silicon nitride wet-etch step in which H2O cleaves the Si-N bond of the model cluster Si(OH)3-NH2 in aqueous solution, microsolvated by 2 additional waters, in pure water, associative channel by DLPNO-CCSD(T)/CBS//B3LYP-D4 plus ωB97M-V/SMD solvation (remark: this method missed its lab check; the change with temperature is unreliable; ωB97M-V's Si-N barriers are far below those from measured etch rates) → per-bond log10 TST rate (rate in s⁻¹) in water alone at T = 80 °C 1.3, per-bond log10 TST rate (rate in s⁻¹) in water alone at T = 160 °C 1.7
the aqueous cleavage of the Si-N bond of Si(NH2)3-N(SiH3)2 (a cluster model of silicon nitride) by HF with H3O⁺, 3 further explicit waters, etchant at 1 mol/L, its parts already together, associative path by r2SCAN-D4/SMD//B3LYP-D4 (remark: this method missed its lab check; the change with temperature is unreliable; probably overstates the barrier, as another protonated group would leave first; ωB97M-V's Si-N barriers are far below those from measured etch rates) → log10 of the Eyring rate constant per bond (s⁻¹) at 80 °C and 1 M preassociated etchant 1.6
HCl attack on an Al(OH)2(H2O)-SbH2 cluster representing AlSb with Al–Sb bond rupture in aqueous medium, pathway with the new ligand coordinating to the metal first, 3 additional explicit waters, preformed etchant complex at 1 mol/L by ωB97M-V/C-PCM//B3LYP-D4 (remark: this method missed its lab check; the change with temperature is unreliable; the metal has fewer neighbors than in many solids, so may react far more easily than its film; the metal may hold too few waters; ωB97M-V's barriers on metals are below measured ones) → log10 of the Eyring rate constant per bond (s⁻¹) at 80 °C and 1 M preassociated etchant 7.1
the aqueous cleavage of the Ge-Si bond of GeH-Si at a corner of a ten-atom cage cut from silicon and capped with H, as on a (111) face, with Si elsewhere (a cluster model of SiGe) by HF, 3 further explicit waters, etchant at 1 mol/L, direct path with no adduct by LC-ωPBE-D3(BJ)/SMD//B3LYP-D4 (remark: this method missed its lab check; the change with temperature is unreliable; ωB97M-V's barriers for Ge and SiGe are far above those from measured etch rates) → log10 of the per-bond transition state theory rate in s⁻¹ at 80 °C in 1 M etchant -17.8
HF2⁻-induced rupture of the Ge–Ge bond in the model SiGe cluster GeH(SiH3)2-GeH3 in water, microsolvated by 3 additional H2O, c(etchant) = 1 mol/L, direct path without an adduct by PBE0-D3(BJ)/SMD//B3LYP-D4 (remark: this method missed its lab check; the change with temperature is unreliable; ωB97M-V's barriers for Ge and SiGe are far above those from measured etch rates) → log10 of the per-bond transition state theory rate in s⁻¹ at 80 °C in 1 M etchant -13.9
H3PO4-induced Ge–F bond rupture in Ge(OH)3-F in aqueous media, 3 additional explicit H₂O, etchant at 1 mol L⁻¹, associative reaction path by PBE0-D3(BJ)/SMD//B3LYP-D4 (remark: this method missed its lab check; the change with temperature is unreliable) → log10 of the per-bond transition state theory rate in s⁻¹ at 80 °C in 1 M etchant 6.3, log10 of the per-bond transition state theory rate in s⁻¹ at 160 °C in 1 M etchant 5.4
reaction Si(OH)F2-OSiH3 + HF + HCl (aq, Si-O cleavage, SiO2 cluster model), associative mechanism, 3 additional explicit waters, preformed etchant complex at 1 mol/L by LC-ωPBE-D3(BJ)/SMD//B3LYP-D4 (remark: this method missed its lab check; the change with temperature is unreliable) → log10 of the Eyring rate constant per bond (s⁻¹) at 80 °C and 1 M preassociated etchant 3.5
aqueous-phase reaction of F⁻ with SiH2(OH)-SiH(SiH3)2 (Si cluster model) that breaks the Si-Si bond, 3 additional explicit H₂O, etchant at 1 mol L⁻¹, associative reaction path by DLPNO-CCSD(T)/CBS//B3LYP-D4 plus ωB97M-V/SMD solvation (remark: this method missed its lab check; the change with temperature is unreliable) → log10 of the per-bond transition state theory rate in s⁻¹ at 80 °C in 1 M etchant 4.7
hydrolytic Si–N scission mediated by aqueous H3PO4 in a Si(OH)3-NH2 cluster representing silicon nitride, 3 additional explicit H₂O, etchant at 1 mol L⁻¹, associative reaction path by ωB97M-V/C-PCM//B3LYP-D4 (remark: this method missed its lab check; the change with temperature is unreliable; ωB97M-V's Si-N barriers are far below those from measured etch rates) → log10 of the per-bond transition state theory rate in s⁻¹ at 80 °C in 1 M etchant 4.8, log10 of the per-bond transition state theory rate in s⁻¹ at 160 °C in 1 M etchant 6.3
Si-Si oxidation by HO2⁻(aq) at SiH2-Si (edge of H-passivated Si10 cage, Si(100) cluster model), 3 extra explicit H2O, [etchant] = 1 M, multistep oxidation pathway by PBE0-D3(BJ)/SMD//B3LYP-D4 (remark: this method missed its lab check; the change with temperature is unreliable) → log10 of the per-bond transition state theory rate in s⁻¹ at 80 °C in 1 M etchant 5.3
the aqueous cleavage of the Si-H bond of SiH3-H by HF2⁻, 3 further explicit waters, etchant at 1 mol/L, associative path by LC-ωPBE-D3(BJ)/SMD//B3LYP-D4 (remark: this method missed its lab check; the change with temperature is unreliable) → log10 of the per-bond transition state theory rate in s⁻¹ at 80 °C in 1 M etchant 1.1
aqueous-phase splitting by the OH⁻ ion of the Ga–N linkage in the [Ga(OH)3–NH2]⁻ cluster representing GaN at high pH, with 3 extra water molecules treated explicitly, 1 mol L⁻¹ etchant, via hydrolysis by r2SCAN-D4/SMD//B3LYP-D4 (remark: this method missed its lab check; the change with temperature is unreliable; continuum solvation is poor at so high a charge; the metal has fewer neighbors than in many solids, so may react far more easily than its film; the metal may hold too few waters; ωB97M-V's barriers on metals are below measured ones) → log10 of the per-bond transition state theory rate in s⁻¹ at 80 °C in 1 M etchant 10.1
breaking of the silicon-silicon bond in Si(OH)3-SiH3 (a molecular model of silicon) by NH3 under aqueous conditions, 3 additional explicit H₂O, etchant at 1 mol L⁻¹, associative reaction path by ωB97M-V/C-PCM//B3LYP-D4 (remark: this method missed its lab check; the change with temperature is unreliable) → log10 of the per-bond transition state theory rate in s⁻¹ at 80 °C in 1 M etchant -3.0
Si-O bond breaking by HF2⁻ in the water-solvated Si(CH3)3-OSiH3 cluster model of a low-permittivity organosilicate, 3 additional explicit H₂O, etchant at 1 mol L⁻¹, associative reaction path by LC-ωPBE-D3(BJ)/SMD//B3LYP-D4 (remark: this method missed its lab check; the change with temperature is unreliable) → log10 of the per-bond transition state theory rate in s⁻¹ at 80 °C in 1 M etchant -1.9
HF2⁻-induced splitting of Si(NH2)3-CH2SiH3 (SiCN model cluster) at its Si–C bond under aqueous conditions, 3 additional explicit H₂O, etchant at 1 mol L⁻¹, associative reaction path by LC-ωPBE-D3(BJ)/SMD//B3LYP-D4 (remark: this method missed its lab check; the change with temperature is unreliable; probably overstates the barrier, as another protonated group would leave first) → log10 of the per-bond transition state theory rate in s⁻¹ at 80 °C in 1 M etchant -6.7
the aqueous cleavage of the Si-N bond of SiH-NH at a corner of the cage Si4(NH)6, whose other corners bear H (a cluster model of silicon nitride) by F⁻, 3 further explicit waters, etchant at 1 mol/L, associative path by PBE0-D3(BJ)/SMD//B3LYP-D4 (remark: this method missed its lab check; the change with temperature is unreliable; ωB97M-V's Si-N barriers are far below those from measured etch rates) → log10 of the per-bond transition state theory rate in s⁻¹ at 80 °C in 1 M etchant 3.5
HCl attack on a Si(OH)3-OSiH3 cluster representing SiO2 with Si–O bond rupture in aqueous medium, associative mechanism, 3 additional explicit waters, preformed etchant complex at 1 mol/L by LC-ωPBE-D3(BJ)/SMD//B3LYP-D4 (remark: this method missed its lab check; the change with temperature is unreliable) → log10 of the Eyring rate constant per bond (s⁻¹) at 80 °C and 1 M preassociated etchant -1.7
oxidation of the Si–H bond in the silicon cluster model Si(SiH3)F2–H by aqueous H2O2, 3 extra explicit H2O, [etchant] = 1 M, multistep oxidation pathway by ωB97M-V/C-PCM//B3LYP-D4 (remark: this method missed its lab check; the change with temperature is unreliable; probably too high, as this functional overestimates saddles with a long O-O bond) → log10 of the per-bond transition state theory rate in s⁻¹ at 80 °C in 1 M etchant -4.1
aqueous cleavage of the Si-O bond of Si(CH3)(OCH3)(CH2OC(O)(C(CH3)(=CH2)))-OCH3 by OH⁻, 3 additional explicit H₂O, etchant at 1 mol L⁻¹, associative reaction path by LC-ωPBE-D3(BJ)/SMD//B3LYP-D4 (remark: this method missed its lab check; the change with temperature is unreliable) → log10 of the per-bond transition state theory rate in s⁻¹ at 80 °C in 1 M etchant 1.7
the aqueous oxidation of the Si-Si bond of SiH(OSiH3)(SiH3)-SiH3 (a cluster model of silicon's native oxide) by HO2⁻, 3 further explicit waters, etchant at 1 mol/L, multistep oxidation by ωB97M-V/C-PCM//B3LYP-D4 (remark: this method missed its lab check; the change with temperature is unreliable) → log10 of the per-bond transition state theory rate in s⁻¹ at 80 °C in 1 M etchant 7.2
H3O⁺-assisted cleavage of the Si–N bond of Si(NH2)2(OH)-NH2 (a Si3N4 model cluster) by HF in water, associative mechanism, 3 additional explicit waters, preformed etchant complex at 1 mol/L by DLPNO-CCSD(T)/CBS//B3LYP-D4 plus ωB97M-V/SMD solvation (remark: this method missed its lab check; the change with temperature is unreliable; another path, with a much lower barrier, may be taken instead; ωB97M-V's Si-N barriers are far below those from measured etch rates) → log10 of the Eyring rate constant per bond (s⁻¹) at 80 °C and 1 M preassociated etchant 5.7
aqueous cleavage of the Si-O bond of Si(CH3)3-OSi(CH3)2(OSi(CH3)3) by acid hydrolysis with H3O⁺, microsolvated by 3 additional H2O, c(etchant) = 1 mol/L, direct path without an adduct by ωB97M-V/C-PCM//B3LYP-D4 (remark: this method missed its lab check; the change with temperature is unreliable; probably too high, as the hydronium must stay beside the bond) → log10 of the per-bond transition state theory rate in s⁻¹ at 80 °C in 1 M etchant -1.2, log10 of the per-bond transition state theory rate in s⁻¹ at 160 °C in 1 M etchant 0.0
HF/H3O⁺ pathway for Si–O cleavage of the SiO_xN_y model cluster Si(NH2)2(OH)-OSiH3 in water, associative mechanism, 3 additional explicit waters, preformed etchant complex at 1 mol/L by ωB97M-V/C-PCM//B3LYP-D4 (remark: this method missed its lab check; the change with temperature is unreliable; probably overstates the barrier, as another protonated group would leave first) → log10 of the Eyring rate constant per bond (s⁻¹) at 80 °C and 1 M preassociated etchant 7.6
aqueous cleavage of the Ga-N bond of [Ga(OH)3-NH2]⁻ (a cluster model of GaN in an alkali) by HF with H3O⁺, pathway with the new ligand coordinating to the metal first, 3 additional explicit waters, preformed etchant complex at 1 mol/L by PBE0-D3(BJ)/SMD//B3LYP-D4 (remark: this method missed its lab check; the change with temperature is unreliable; the metal has fewer neighbors than in many solids, so may react far more easily than its film; the metal may hold too few waters; ωB97M-V's barriers on metals are below measured ones) → log10 of the Eyring rate constant per bond (s⁻¹) at 80 °C and 1 M preassociated etchant 7.0
oxidation of the Si–Ge bond in the SiGe cluster model SiH(OH)2-GeH3 by H2O2 in aqueous solution, 3 extra explicit H2O, [etchant] = 1 M, multistep oxidation pathway by r2SCAN-D4/SMD//B3LYP-D4 (remark: this method missed its lab check; the change with temperature is unreliable; ωB97M-V's barriers for Ge and SiGe are far above those from measured etch rates) → log10 of the per-bond transition state theory rate in s⁻¹ at 80 °C in 1 M etchant 2.1
water-induced Nb–O bond scission in aqueous NbO(OH)2-ONbO(OH)2 (a molecular model of Nb2O5), microsolvated by 3 additional waters, hydrolysis in pure water by r2SCAN-D4/SMD//B3LYP-D4 (remark: this method missed its lab check; the change with temperature is unreliable; the metal has fewer neighbors than in many solids, so may react far more easily than its film; the metal may hold too few waters; ωB97M-V's barriers on metals are below measured ones; forms with a further bridge, which can be much lower, were left out) → per-bond log10 TST rate (rate in s⁻¹) in water alone at T = 80 °C 6.0, per-bond log10 TST rate (rate in s⁻¹) in water alone at T = 160 °C 6.8
Si–H bond scission by HF2⁻(aq) in the SiGe model cluster Si(GeH3)(SiH3)(OH)–H, 3 additional explicit H₂O, etchant at 1 mol L⁻¹, associative reaction path by ωB97M-V/C-PCM//B3LYP-D4 (remark: this method missed its lab check; the change with temperature is unreliable) → log10 of the per-bond transition state theory rate in s⁻¹ at 80 °C in 1 M etchant 4.0
HF2⁻-induced splitting of Si(OH)F2-OSiH3 (SiO2 model cluster) at its Si–O bond under aqueous conditions, 2 additional explicit H₂O, etchant at 1 mol L⁻¹, associative reaction path by ωB97M-V/C-PCM//B3LYP-D4 (remark: this method missed its lab check; the change with temperature is unreliable) → log10 of the per-bond transition state theory rate in s⁻¹ at 80 °C in 1 M etchant 6.1
H2F3⁻-induced Ge–Ge cleavage of Ge(GeH3)(OH)2-GeH3 in water (cluster model for Ge), 3 additional explicit H₂O, etchant at 1 mol L⁻¹, associative reaction path by PBE0-D3(BJ)/SMD//B3LYP-D4 (remark: this method missed its lab check; the change with temperature is unreliable; ωB97M-V's barriers for Ge and SiGe are far above those from measured etch rates) → log10 of the per-bond transition state theory rate in s⁻¹ at 80 °C in 1 M etchant -6.3
the aqueous cleavage of the Si-O bond of Si(OH)3-OSiH3 (a cluster model of SiO2) by HF2⁻ with NH4⁺, 3 further explicit waters, etchant at 1 mol/L, its parts already together, associative path by r2SCAN-D4/SMD//B3LYP-D4 (remark: this method missed its lab check; the change with temperature is unreliable) → log10 of the Eyring rate constant per bond (s⁻¹) at 80 °C and 1 M preassociated etchant 4.8
the aqueous cleavage of the Si-N bond of SiF3-NHSiH3 (a cluster model of silicon nitride) by F⁻, 1 further explicit water, etchant at 1 mol/L, associative path by LC-ωPBE-D3(BJ)/SMD//B3LYP-D4 (remark: this method missed its lab check; the change with temperature is unreliable; another path, with a much lower barrier, may be taken instead; with so few waters the separated reactants lie too high, so the etchant seems too reactive; ωB97M-V's Si-N barriers are far below those from measured etch rates) → log10 of the per-bond transition state theory rate in s⁻¹ at 80 °C in 1 M etchant 2.6
Si–Cl hydrolysis of Si(OH)3-Cl (aqueous, HF-assisted), microsolvated by 3 additional H2O, c(etchant) = 1 mol/L, direct path without an adduct by ωB97M-V/C-PCM//B3LYP-D4 (remark: this method missed its lab check; the change with temperature is unreliable) → log10 of the per-bond transition state theory rate in s⁻¹ at 80 °C in 1 M etchant 3.4